Simulation summary

When the band of the Si-O stretch of O bonded to Hf and Si (mixed with the Hf-O stretch of O bonded to Hf and Si; one mode per cell) at the reacting site before the step Hf-O-H* + HfCl4 → Hf-O-HfCl3* + HCl (earlier: HfCl4 binds at O-H and loses Cl as HCl, then H2O replaces the grafted group's Cl with OH, releasing HCl (three times)) on α-cristobalite SiO2(101) with 4.9 single silanols per nm² (1.6 nm² cell) is calculated with r2SCAN+rVV10 (remark: such values missed their lab check in r2SCAN+rVV10), the harmonic vibrational frequency is 1052 cm⁻¹ and the harmonic frequency of the deuterated isotopologue (D replacing H) is 1046 cm⁻¹.

When a Pt–F defect pair (Pt(Si)–F(i)) in diamond cubic silicon (charge +1, Cs but nearly C3v symmetry, local vibrational mode: the only one found about its light atoms, mainly a stretch of Si-F) is calculated with PBEsol at r2SCAN's lattice (remark: further local modes may be missing), the vibrational wavenumber in the harmonic approximation using a cell with 64 sites and a single k point is 765 cm⁻¹.